Ti$_5$GeSi$_2$ (space group #63) by r²SCAN → resistivity ρ at 300 K 51.0 μΩ cm
Ta$_2$NiMg$_2$O$_8$(20-1) slab (space group #12) by r²SCAN → ionization potential 5.55 eV
Tl3NbSe4 (space group I-43m), (110) surface by r2SCAN+rVV10 → surface formation energy 0.26 J/m^2
Mo$_6$NaSe$_8$ (space group #148) by r²SCAN → magnetization M 0.00 μB per atom
CaMg3(CO3)4 (space group R-3) by r²SCAN → ε$_∞$ 2.66, frequency of the softest optical mode at the Brillouin-zone center 117 cm⁻¹, highest Γ-point phonon frequency including LO–TO splitting 1595 cm⁻¹, average frequency ω$_{avg}$ of the polar lattice vibrations 227 cm⁻¹
Y$_5$Te$_8$(20-1) slab (space group #12) by r2SCAN+rVV10 → surface formation energy 0.51 J/m^2
CuLuO$_3$(100) slab (space group #62) by r2SCAN+U+rVV10 → ionization potential 6.37 eV
Cu$_6$BaAs$_4$ (space group #139) by r²SCAN → magnetization M 0.00 μB per atom
Al$_5$Cu$_5$Sr$_2$ (space group #38) by r²SCAN → D$_{calc}$ 4.75 g/cm3, energy relative to competing phases 40 meV atom⁻¹, E$_{coh}$ per atom 3.71 eV atom⁻¹, N(E$_F$) 0.33 per eV per atom
Dy$_2$O$_2$S (space group #164) by r2SCANh (remark: 4f moments left out) → magnetization M 0.00 μB per atom
Ta5B6 (space group Cmmm) by r²SCAN → width of the photon-energy range with indefinite permittivity 0.00 eV, C* (CIE L*C*h) 6, CIELAB lightness 78, colour coordinate a* 1, b* color value (+ yellow, − blue) 6, minimum plasma energy over polarizations 5.07 eV
Zn$_2$GeS$_4$ (space group #121) by HSE → calculated E$_g$^dir 3.60 eV, D$_{calc}$ 3.63 g/cm3, energy relative to competing phases 17 meV atom⁻¹
AlZnSbTe (space group #31) by HSE06 with spin-orbit coupling where it matters, averaged at 300 K, over all directions → ⟨m$_h$*⟩ (HSE06) 0.42 m₀
Cu7Ga (space group Fm-3m) by r²SCAN → elastic shear modulus 52 GPa, E 141 GPa
Cu$_2$Mg$_3$O$_{10}$As$_2$ (space group #2) by r2SCAN+U → average volume per atom 12.2 Å^3/atom
AlIn$_2$Sb$_3$ (space group #119) by Boltzmann equation in the hybrid HSE06 → HSE06 BTE fraction of phonon thermal conductivity arising from intermode tunneling at 300 K 0.46 %, lattice thermal conductivity anisotropy ratio κ$_{max}$/κ$_{min}$ at 300 K (BTE, HSE06) 1.62, lattice thermal conductivity along the least conductive direction at 300 K (BTE, HSE06) 9.57 W m-1 K-1, HSE06-BTE average phonon linewidth normalized by frequency at 300 K 0.68 %, average lattice thermal conductivity at 300 K (HSE06) 13.5 W m-1 K-1
CuSr$_2$O$_4$ (space group #139) by r²SCAN → bulk modulus K 121 GPa
aluminate sodalite Al$_6$Ca$_4$O$_{12}$S by Boltzmann equation in r2SCAN → average phonon linewidth-to-frequency ratio at 300 K from the Boltzmann transport equation with r2SCAN 1.83 %
NdSiS$_3$ (space group #14) by r2SCAN+rVV10 → D$_{calc}$ 4.01 g/cm3, energy relative to competing phases 6 meV atom⁻¹
AlInCu$_2$O$_4$ (space group #164) by r²SCAN → magnetization M 0.00 μB per atom
AlHg$_2$AgTe$_4$ (space group #121) by Boltzmann equation in the hybrid HSE06 → HSE06 BTE fraction of phonon thermal conductivity arising from intermode tunneling at 300 K 6.19 %, lattice thermal conductivity anisotropy ratio κ$_{max}$/κ$_{min}$ at 300 K (BTE, HSE06) 1.11, lattice thermal conductivity along the least conductive direction at 300 K (BTE, HSE06) 1.12 W m-1 K-1, HSE06-BTE average phonon linewidth normalized by frequency at 300 K 5.01 %, average lattice thermal conductivity at 300 K (HSE06) 1.21 W m-1 K-1
CdZnSe2 (space group P-4m2) by r²SCAN → a-axis lattice thermal conductivity at 300 K (r2SCAN, phonon BTE) 7.32 W m-1 K-1, r2SCAN lattice thermal conductivity κ$_L$ in the b direction at 300 K from the phonon Boltzmann equation 7.32 W m-1 K-1, lattice thermal conductivity κ$_L$ in the c direction at 300 K from the phonon BTE with the r2SCAN functional 6.50 W m-1 K-1, phonon mean free path at which the normalized cumulative κ$_L$ reaches 0.5 (BTE with r2SCAN, T = 300 K) 113.4 nm, r2SCAN-BTE orientationally averaged lattice thermal conductivity at 300 K in the isotopically pure limit 7.19 W m-1 K-1, four-phonon (4ph) share of scattering among the phonons responsible for heat transport at 300 K from the Peierls–Boltzmann equation in r2SCAN 17.6 %
ZrGd$_2$O$_5$ (space group #14) by r2SCAN, with HSE06's ε∞ → highest Γ-point phonon frequency including LO–TO splitting 733 cm⁻¹, maximum principal refractive index n$_{max}$ 2.06
Ba$_2$O (space group #129) by rev-vdW-DF2 → ΔE$_f$ -1.75 eV atom⁻¹
ordered Mg$_{0.2}$Hg$_{0.8}$S(100) slab (space group #82) by r2SCAN+rVV10 → surface formation energy 0.37 J/m^2
SnIn$_2$CdAs$_4$ (space group #121) by r2SCAN+rVV10 (remark: without scattering by electrons) → a-axis lattice thermal conductivity at 300 K (r2SCAN, phonon BTE) 12.60 W m-1 K-1, r2SCAN lattice thermal conductivity κ$_L$ in the b direction at 300 K from the phonon Boltzmann equation 12.60 W m-1 K-1, lattice thermal conductivity κ$_L$ in the c direction at 300 K from the phonon BTE with the r2SCAN functional 12.10 W m-1 K-1, r2SCAN-BTE orientationally averaged lattice thermal conductivity at 300 K in the isotopically pure limit 12.56 W m-1 K-1, lattice contribution to the thermal conductivity at 300 K, maximized over direction (Boltzmann equation, r2SCAN functional) 12.60 W m-1 K-1
Y$_2$BaF$_8$ (space group #12) by r²SCAN → D$_{calc}$ 5.04 g/cm3, energy relative to competing phases -6 meV atom⁻¹, E$_{coh}$ per atom 6.01 eV atom⁻¹ [lab value: density 4.97 g/cm³ (monoclinic, single crystal)]
MgZn2BeO4 (space group Pmn21), (010) surface by r²SCAN → surface formation energy 1.23 J/m^2
Al$_2$InF$_9$ (space group #165) by r²SCAN → elastic shear modulus 46 GPa, E 99 GPa
CaO$_3$ (space group #41), temperature: 300 by Boltzmann equation in PET-MAD, on a structure that the potential relaxed and DFT didn't → average fractional linewidth Γ/ω at T = 300 K from the phonon BTE with an ML potential 12.84 %
ScHf2Sn (space group Cmcm) by r²SCAN → rms Fermi velocity 3.28 10⁵ m/s
CaNiAs2O7 (space group P-1) by r2SCAN+U → highest magnetic moment on any atom 1.72 Bohr magnetons, magnetization 0.00 T, energy advantage of parallel spin alignment over the best alternative arrangement -3 meV per magnetic atom